Calculated properties

1. Ir (Fm-3m), adsorbed atomic H on the (111) surface, unreconstructed, with the B step (close-packed, with a triangular microfacet), on the vicinal (332) surface with terraces 12.5 Å wide, one H per 8.1 Å of step, with H at the step, in an fcc hollow, bonded to 2 Ir of the terrace and 1 Ir of the step's foot: DFT (PBEsol) (remark: not checked against measurements; on a coarse k-mesh; may be a saddle) site energy referenced to the most favourable position at the step 0.37 eV